P-6m2 MoP(10-11) on Cmce LaOS(111)
functional: r2SCAN+rVV10
minimum interfacial distance: 1.89 Å
interfacial dipole energy: 1.39 eV

cubic Mg$_{3}$P$_{2}$(100) covered by monoclinic Ni$_{3}$Sn$_{4}$(001)
functional: r2SCAN+rVV10
minimum interfacial distance: 2.21 Å
interfacial dipole energy: 0.29 eV